Simulation summary

| formula | symmetry | case | theory | remark | result |
|---|---|---|---|---|---|
| α-quartz silica | #154 | Ir$_{\mathrm{Si}}$ defect, charge +2, spin 1/2, about C2 symmetry, nucleus: O with 2 Si at 1.59 to 1.64 Å, 3.36 Å from the atom with the most spin, mean of 2 alike | r²SCAN on HSE06 geometries | - | ¹⁷O nuclear quadrupole coupling e²Qq/h -4.97 MHz; Voronoi atomic spin population ρ 0.008 electrons |
| theta-aluminum oxide | - | v$_{\mathrm{Al}}$ defect, charge +1, spin 1, on the Al site with 4 O at a mean 1.77 Å, about C1 symmetry, nucleus: O with 4 Al at 1.81 to 2.03 Å, 2.65 Å from the atom with the most spin | r²SCAN on HSE06 geometries | the state is in doubt | ¹⁷O nuclear quadrupole coupling e²Qq/h -1.06 MHz; Voronoi atomic spin population ρ 0.032 electrons |
| cubic indium(III) oxide | - | N$_{\mathrm{O}}$–Si$_{\mathrm{In}}$ center, charge +3, spin 1/2, on the In site with 6 O at a mean 2.19 Å, about C1 symmetry, nucleus: O with 1 N at 1.36 Å and 2 In at 2.31 to 2.35 Å, 1.36 Å from the atom with the most spin | r²SCAN on HSE06 geometries | - | ¹⁷O nuclear quadrupole coupling e²Qq/h -11.4 MHz; Voronoi atomic spin population ρ 0.197 electrons |
| α-quartz germania | - | v$_{\mathrm{O}}$–v$_{\mathrm{O}}$ center, charge +1, spin 1/2, about C1 symmetry, nucleus: O with 2 Ge at 1.73 to 1.77 Å, 3.55 Å from the atom with the most spin | r²SCAN on HSE06 geometries | this charge is never the stable one | ¹⁷O nuclear quadrupole coupling e²Qq/h -7.61 MHz; Voronoi atomic spin population ρ 0.022 electrons |
| m-hafnia | - | Mo$_{\mathrm{Hf}}$ defect, charge -2, spin 1, about C1 symmetry, nucleus: O with 2 Hf at 2.01 to 2.03 Å and 1 Mo at 2.06 Å, 2.06 Å from the atom with the most spin | r²SCAN on HSE06 geometries | this charge is never the stable one | ¹⁷O nuclear quadrupole coupling e²Qq/h 1.33 MHz; Voronoi atomic spin population ρ 0.079 electrons |
| beta-gallium(III) oxide | #12 | O$_{\mathrm{i}}$–O$_{\mathrm{i}}$ center, charge -1, spin 1/2, about Ci symmetry, nucleus: O with 3 Ga at 1.84 to 1.96 Å, 2.52 Å from the atom with the most spin, mean of 2 alike | r²SCAN on HSE06 geometries | this charge is never the stable one | ¹⁷O nuclear quadrupole coupling e²Qq/h 5.34 MHz; Voronoi atomic spin population ρ 0.019 electrons |
| ordered Hf$_{0.5}$Zr$_{0.5}$O$_{2}$ | #7 | Al$_{\mathrm{Hf}}$ defect, polar orthorhombic phase, Hf and Zr in alternate (001) planes, charge 0, spin 1/2, about C1 symmetry, nucleus: O with 1 Al at 1.97 Å, 1 Hf at 2.04 Å and 1 Zr at 2.17 Å, 2.46 Å from the atom with the most spin | r²SCAN on HSE06 geometries | a lower, rearranged state exists | ¹⁷O nuclear quadrupole coupling e²Qq/h -1.52 MHz; Voronoi atomic spin population ρ 0.138 electrons |
| InGaZnO$_{4}$ (IGZO) | #10 | Ag$_{\mathrm{Ga}}$ defect, Ga and Zn ordered in rows, charge -1, spin 1/2, about Cs symmetry, nucleus: O with 1 Ga at 1.90 Å, 2 Zn at 2.02 Å and 1 Ag at 2.15 Å, 2.15 Å from the atom with the most spin | DD-PBE0 on HSE06 geometries | the sign means little, as η is near 1 | ¹⁷O nuclear quadrupole coupling e²Qq/h 1.52 MHz |
| monoclinic zirconium dioxide | - | N$_{\mathrm{i}}$ defect, charge 0, spin 1/2, about C1 symmetry, nucleus: O with 3 Zr at 2.05 to 2.17 Å, 2.52 Å from the atom with the most spin | r²SCAN on HSE06 geometries | this charge is never the stable one | ¹⁷O nuclear quadrupole coupling e²Qq/h -0.72 MHz; Voronoi atomic spin population ρ 0.051 electrons |
| zircon-type hafnium silicate | - | N$_{\mathrm{O}}$ defect, charge 0, spin 1/2, about Cs symmetry, nucleus: O with 1 Si at 1.62 Å and 2 Hf at 2.11 to 2.28 Å, 2.85 Å from the atom with the most spin, mean of 2 alike | r²SCAN on HSE06 geometries | - | ¹⁷O nuclear quadrupole coupling e²Qq/h -2.69 MHz; Voronoi atomic spin population ρ 0.009 electrons |
| ZnO (zinc oxide) | - | Au$_{\mathrm{Zn}}$ defect, charge 0, spin 1/2, about Cs symmetry, nucleus: O with 3 Zn at 1.97 to 1.98 Å and 1 Au at 2.25 Å, 2.25 Å from the atom with the most spin | r²SCAN on HSE06 geometries | - | ¹⁷O nuclear quadrupole coupling e²Qq/h -3.83 MHz; Voronoi atomic spin population ρ 0.215 electrons |
| cubic yttria | - | O$_{\mathrm{i}}$ defect, charge -1, spin 1/2, about C1 symmetry, nucleus: O with 4 Y at 2.24 to 2.34 Å and 1 O at 2.29 Å, 2.29 Å from the atom with the most spin | r²SCAN on HSE06 geometries | this charge is never the stable one | ¹⁷O nuclear quadrupole coupling e²Qq/h -3.93 MHz; Voronoi atomic spin population ρ 0.274 electrons |